Simulation summary

r2SCAN predicts that VMnGa (space group P63/mmc) has a m(V) of -1.69 μ_B and a m(Mn) of 3.46 μ_B. r2SCAN gives ZrNb3Ru4 (space group Pmmm) a m(Zr) of -0.04 μ_B. r2SCAN+rVV10 gives NaCeZrS4 (space group Imma) a m(Ce) of 0.95 μ_B. r2SCAN+U predicts that Tl4CaPu3O12 (space group Im-3m) has a m(Pu) of 1.99 μ_B. r2SCAN gives Sr2MnPt7P3 (space group I-4m2) a m(Mn) of 4.29 μ_B. r2SCAN+U gives Co2MnPaO6 (space group P1) a m(Mn) of 3.37 μ_B and a m(Pa) of 0.04 μ_B. r2SCAN gives LiAm2RuO6 (space group P21/c) a m(Am) of 5.23 μ_B and a m(Ru) of -1.36 μ_B. r2SCAN predicts that Ti2CuZn (space group Fm-3m) has a m(Ti) of 0.61 μ_B and a m(Cu) of 0.08 μ_B. r2SCAN predicts that Ti2VZn (space group P4/mmm) has a m(V) of 2.07 μ_B. r2SCAN+U gives Sr2InMoO6 (space group P21/c) a m(Mo) of 0.53 μ_B. r2SCAN+rVV10 gives Cs3Pu4Br12 (space group Immm) a m(Pu) of 5.36 μ_B. r2SCAN predicts that Y2Cu2Ga (space group Immm) has a m(Y) of 0.12 μ_B. r2SCAN predicts that CaCoSi2 (space group R-3m) has a m(Co) of 0.74 μ_B. r2SCAN gives Na4PuO4(OH)3·2H2O (space group P-1) a m(Pu) of 0.98 μ_B. r2SCAN predicts that Ba2CaMg2 (space group P21/m) has a m(Ca) of 0.04 μ_B. r2SCAN predicts that Eu4PdPt3 (space group Pmm2) has a m(Pd) of -0.08 μ_B. r2SCAN+U predicts that CsFeAsF6 (space group C2) has a m(Fe) of 3.35 μ_B. r2SCAN predicts that CaNiPuS3 (space group Cmcm) has a m(Ni) of -0.69 μ_B and a m(Pu) of 4.49 μ_B. r2SCAN predicts that CoNi7Cu4 (space group P-3m1) has a m(Co) of 2.00 μ_B. r2SCAN gives Yb2MnH6 (space group Fm-3m) a m(Yb) of 0.47 μ_B and a m(Mn) of 0.05 μ_B. r2SCAN predicts that V12CrAl3 (space group Pmmm) has a m(Cr) of -1.81 μ_B. r2SCAN predicts that MgTi2Co3 (space group P4/mmm) has a m(Mg) of -0.08 μ_B and a m(Ti) of -0.42 μ_B. r2SCAN+rVV10 gives CePuPBr2 (space group P3m1) a m(Ce) of -0.93 μ_B, a m(Pu) of 4.93 μ_B and a m(P) of -0.05 μ_B. r2SCAN gives Sr2UVS6 (space group P-1) a m(U) of 1.26 μ_B and a m(V) of 1.61 μ_B.